Simulation summary

Compound; Space group; Theory; Result
triclinic K₂Sn₃O₇; No. 2; HSE06; calculated smallest direct band-gap energy E_g,dir 4.10 eV
orthorhombic CsCdHfPSe₂; No. 63; r2SCAN+rVV10; calculated smallest direct band-gap energy E_g,dir 0.58 eV
cubic dipotassium molybdate (K₂MoO₄); No. 227; HSE06; calculated smallest direct band-gap energy E_g,dir 6.18 eV
monoclinic copper chromate (CuCrO₄); No. 11; r2SCAN+U+rVV10; calculated smallest direct band-gap energy E_g,dir 1.64 eV
triclinic LaNiO₂(O₂); No. 2; r2SCAN+U; calculated smallest direct band-gap energy E_g,dir 1.43 eV
cubic LiMoF₇; No. 198; r2SCAN+U+rVV10; "calculated smallest direct band-gap energy E_g,dir 3.77 eV; bandgap calculated with spin–orbit coupling (SOC) 3.75 eV"
cubic Ca₃CoO₄; No. 217; HSE06; calculated smallest direct band-gap energy E_g,dir 4.23 eV
Li5SbTe; P4/mmm; HSE06; "calculated smallest direct band-gap energy E_g,dir 2.09 eV; bandgap calculated with spin–orbit coupling (SOC) 1.15 eV"